Computed values

compound & space group & system & method & electron affinity (EA) [eV] \\
\hline
trigonal BaZrV$_2$O$_8$(0001) surface & #164 & terminated by half a layer of Ba over O, from the bulk band edges & HSE06 & 2.04 \\